First-principles data

Q: What does HSEsol give for FeSi2 [P4/mmm]?
A: The theoretical band gap is 0.0 eV.
In experiments on FeSi2 (orthorhombic β, Cmce), the band gap is 0.85 eV (298 K, direct).

Task: estimate the DFT-LDA result for Nb2O5 [C2/m] (+3.38% shear strain between [100] and [010]).
Answer: theoretical band gap 2.6 eV
In experiments on unstrained Nb2O5 (amorphous), the band gap is 3.4 eV.

Task: estimate the hybrid DFT (HSE06) result for Rb2TeCl4Br2 [I4/mmm] (+0.8% uniaxial strain along [110]).
Answer: theoretical minimum direct band gap 3.330 eV and harmonic mean of the directional hole effective masses 1.380 m0

Task: estimate the DFT (r2SCAN) result for Sn5C4Si3 [P3m1].
Answer: formation energy per atom 0.5 eV/atom